First-principles data

[DFT-PBEsol] Ca1 O6 Sr2 Ta1 (P2₁/c), yttrium substituting for calcium (Y_Ca), 1 of 4 replaced: near-Fermi-level density of states (DOS, window half-width ≈ 0.4 eV) = 0.922 states/eV per atom
[DFT-PBEsol] Mo5 W3 (Im3̄m): near-Fermi-level density of states (DOS, window half-width ≈ 0.4 eV) = 0.598 states/eV per atom
[DFT-PBEsol] Mo1 S2 Te2 Ti1 (P6̄m2), tungsten substituting for molybdenum (W_Mo), 1 of 4 replaced: near-Fermi-level density of states (DOS, window half-width ≈ 0.4 eV) = 0.588 states/eV per atom, spin polarization near E_F = 4.74 %, net spin magnetisation per cell = 0.429 Bohr magnetons, largest local magnetic moment (spin contribution) = 0.131 Bohr magnetons
[DFT (LDA)] C54 titanium disilicide (Fddd), magnesium substituting for titanium (Mg_Ti), dopant: Mg, 25% (remark: doubtful: the average over energy may be far from the value at the Fermi level itself, and can even change the other way): near-Fermi-level density of states (DOS, window half-width ≈ 0.4 eV) = 0.375 states/eV per atom
[r²SCAN+D3(BJ)-ATM] Hf4 In1 N3 (P6₃/mmc), oxygen substituting for nitrogen (O_N) (site 2 of 2), 1 of 18 replaced: near-Fermi-level density of states (DOS, window half-width ≈ 0.4 eV) = 0.271 states/eV per atom
[r²SCAN+SOC] Au6 Ca1 La5 (C2/m), neutral gold vacancy defect (Vac_Au) (next to 6 Au, 2 Ca and 6 La), cell size N_atoms = 24: near-Fermi-level density of states (DOS, window half-width ≈ 0.4 eV) = 0.792 states/eV per atom
[DFT-HSE06] Pt4 Ru5 (I4/mmm), gold substituting for platinum (Au_Pt), 1 of 12 replaced: near-Fermi-level density of states (DOS, window half-width ≈ 0.4 eV) = 0.675 states/eV per atom
[DFT-PBEsol] V4 W1 Zr1 (F4̄3m), neutral vanadium-on-tungsten antisite defect, cell size N_atoms = 24: near-Fermi-level density of states (DOS, window half-width ≈ 0.4 eV) = 1.345 states/eV per atom
[MS1] Mg2 Pd5 Pt7 Sc2 (I4̄2m): near-Fermi-level density of states (DOS, window half-width ≈ 0.4 eV) = 0.754 states/eV per atom
[DFT-PBEsol] As4 Ni2 Sr2 Ta1 Ti1 (C222): near-Fermi-level density of states (DOS, window half-width ≈ 0.4 eV) = 0.639 states/eV per atom, Voigt–Reuss–Hill shear modulus = 30.35 GPa, E_Hill = 80.33 GPa, highest Γ-point phonon frequency of the simulation cell = 312.1 cm-1, formation energy referenced to the I4̄m2 phases of SrTaNiAs₂ and SrTiNiAs₂ = -4.403 meV/atom, ν_H = 0.324
[DFT-r2SCAN] B2 cobalt aluminide, lithium substituting for cobalt (Li_Co), 1 of 16 replaced: near-Fermi-level density of states (DOS, window half-width ≈ 0.4 eV) = 0.375 states/eV per atom
[AM05] infinite-layer SrCuO2 (P4/mmm): near-Fermi-level density of states (DOS, window half-width ≈ 0.4 eV) = 0.265 states/eV per atom
[DFT-r2SCAN] Mo1 N2 Zr1 (P6̄m2), neutral nitrogen vacancy defect (Vac_N) (next to 2 Mo and 3 Zr), cell size N_atoms = 32: near-Fermi-level density of states (DOS, window half-width ≈ 0.4 eV) = 0.410 states/eV per atom
[r²SCAN+D3(BJ)] barium cuprate (BaCuO₂) (P3₁21), neutral helium in an interstitial position (Heᵢ), cell size N_atoms = 36: near-Fermi-level density of states (DOS, window half-width ≈ 0.4 eV) = 0.491 states/eV per atom
[WC] SrLa5Au6 (C2/m), Pt substituting for Au (next to 6 Au, 6 La and 2 Sr), 1 in 18: near-Fermi-level density of states (DOS, window half-width ≈ 0.4 eV) = 0.836 states/eV per atom
[DFT-PBEsol] Heusler HfCo₂Ga, neutral cobalt-on-gallium antisite defect (Co_Ga), cell size N_atoms = 32: near-Fermi-level density of states (DOS, window half-width ≈ 0.4 eV) = 0.694 states/eV per atom, spin polarization near E_F = 6.25 %, net spin magnetisation per cell = 9.609 Bohr magnetons, largest local magnetic moment (spin contribution) = 1.582 Bohr magnetons